Computed values

1. AlCoRhTi (P4mm), (110) face, 8.5 Å thin film: PET-OMat-S (machine-learned potential) E_surf 1.7 J/m^2
2. B2 rhodium aluminide, (110) face, 17.0 Å thin film: PBE nearest-neighbor distance averaged over all atoms 2.555 Å, film thickness t from the outermost nuclear positions 15.04 Å, shortest interatomic distance 2.497 Å
3. 2H-carborundum, (10-10) face, hydrogen-terminated film, 13.4 Å thick: PBE calculated electronic band gap 2.6 eV; vs measured: bulk SiC (2H, P63mc): band gap = 3.2 eV
4. GaInAsSb (R3m), neutral Ga monovacancy (V(Ga)), relative to the pure elements, supercell of 28 atoms: PET-MAD-S 1.6 (machine-learned potential) formation enthalpy 2.4 eV
5. SeO3 (C2/m): PBE+D3(BJ) static relative permittivity 9
6. Cd5S2SeTe2 (R3m): PET-MAD-S 1.6 (machine-learned potential) GH 15.65 GPa, Young's modulus (Voigt–Reuss–Hill average) 42.18 GPa, elastic stiffness constant C11 70.14 GPa, elastic stiffness constant C12 34.20 GPa, elastic stiffness constant C13 31.81 GPa, elastic stiffness constant C33 79.22 GPa
7. In2PSb (P3m1), (11-20) face, 6.6 Å thin film: PW91 (remark: doubtful: it includes the strain energy of another functional's geometry) E_surf 0.4 J/m^2
8. Au2Ni3Fe3 (P2/m): PBEsol density of states within about 0.4 eV of the Fermi energy 0.864 states/eV per atom, spin polarisation near the Fermi level -60.18 %, maximum site-projected spin moment 2.809 Bohr magnetons
9. pyrite-type CdS2 (Pa-3), Sb on the S site (Sb(S)), site fraction 1/16: r2SCAN lattice parameter along the a axis 6.411 Å, mean distance between the dopant and the closest atom 2.410 Å, lattice volume change on a per-atom basis 2.970 %
10. AlBNSb (P3m1), (11-20) surface, 5.1 Å film: vdW-DF-cx (remark: doubtful: it includes the strain energy of another functional's geometry) E_surf 0.7 J/m^2
11. r-Al2Ti, (001) face, 12.1 Å thin film: PBE (remark: doubtful: it includes the strain energy of another functional's geometry) E_surf 1.7 J/m^2
12. ZnCdSSe (P3m1), P on the Se site (P(Se)) (next to 3 Cd and 1 Zn), site fraction 1/8: PBE lattice parameter along the a axis 4.081 Å, lattice constant c 13.63 Å, average distance from the dopant site to its 4 nearest neighbors 2.463 Å, lattice volume change on a per-atom basis -1.044 %
13. rhombohedral Sb (R-3m), (11-20) surface, 4.4 Å film: PBE WF 4.3 eV; vs measured: Sb (R-3m): work function = 4.7 eV
14. HfZrTi2O8 (P2): PBEsol mass density 5.373 g/cc, nearest-neighbor distance averaged over all atoms 1.949 Å, lattice parameter along the a axis 5.477 Å, cell length b 5.492 Å, lattice constant c 5.745 Å, cell angle beta (conventional cell) 118.1 degrees
15. AuCuSn2 (P-3m1), (10-10) surface, 14.7 Å film: PET-OMAD-S (machine-learned potential) E_surf 0.7 J/m^2
16. Ba3P4 (Fdd2), (010) face, 4.6 Å thin film: HSE06@PBE calculated electronic band gap 1.6 eV
17. In4Se3S (Cm): PBE+D3(BJ) conduction-band effective mass 0.08 m_0
18. AlGaNAs (P3m1), (11-20) face, 10.6 Å thin film: PBEsol E_surf -0.1 J/m^2
19. zirconium titanate (C2/m), (100) face, 5.1 Å thin film: PBE nearest-neighbor distance averaged over all atoms 1.973 Å, film thickness t from the outermost nuclear positions 3.982 Å, shortest interatomic distance 1.892 Å
20. baddeleyite-type titania (P21/c), (001) face, 5.0 Å thin film: PBE CBM depth below vacuum 4.6 eV; vs measured: TiO2 (rutile, P42/mnm): electron affinity = 4 eV (single crystal, derived from Au barrier height, assuming effective mass 9 m0, Au Schottky barrier)
21. W2VSi6 (Immm), (110) face, 8.8 Å thin film: PBEsol WF 5.0 eV
22. Pb2Ag5O6 (P-31m), neutral Pb-on-Ag antisite (Pb(Ag)) (6-fold site), relative to the pure elements, supercell of 26 atoms: PBE formation enthalpy 0.0 eV
23. Zr6CN5 (C2/m), (100) face, 4.8 Å thin film: LDA WF 3.2 eV
24. Mo (Im-3m): r2SCAN+rVV10 density of states within about 0.2 eV of the Fermi energy 0.563 states/eV per atom, average Fermi velocity 8.360 10⁵ m/s
25. NbTaMgO6 (P-421m), (100) face, 4.7 Å thin film: vdW-DF-cx (remark: doubtful: it includes the strain energy of another functional's geometry) E_surf 1.3 J/m^2
26. La2H5 (I41/amd), F on the H site (F(H)) (14-fold site), 10% F doping: PBEsol lattice parameter along the a axis 5.510 Å, lattice constant c 11.28 Å, average distance from the dopant site to its 14 nearest neighbors 2.625 Å, lattice volume change on a per-atom basis 0.369 %
27. VSc6Te2 (P-62m): PET-MAD-S 1.6 (machine-learned potential) elastic stiffness constant C44 50.94 GPa, highest Γ-point phonon frequency of the simulation cell 289.3 cm⁻¹, isotropic Poisson ratio (VRH) 0.262, isotropic aggregate VP 4.695 km/s, transverse sound velocity vt of the polycrystalline aggregate 2.665 km/s, θD from the mean sound velocity 311.9 K
28. B20 MnSi (P213), (001) surface, 6.7 Å film: LDA density of states within about 0.2 eV of the Fermi energy 0.740 states/eV per atom, spin polarisation near the Fermi level -27.63 %, maximum site-projected spin moment 2.534 Bohr magnetons
29. AlBP2 (P-4m2): PBE (remark: doubtful: the cell and its end members may not have kept one structure) AlP–BP mixing energy (F-43m endmembers as reference) 262.6 meV per atom
30. Mg2SnZn9O12 (P31m): PBEsol volume per atom 12 Å^3/atom
31. ZrRbCsCl6 (F-43m): PET-OMat-S (machine-learned potential) formation energy from the elements -2.2 eV per atom
32. scheelite lanthanum orthoniobate, (001) face, 5.7 Å thin film: PBEsol E_surf 0.7 J/m^2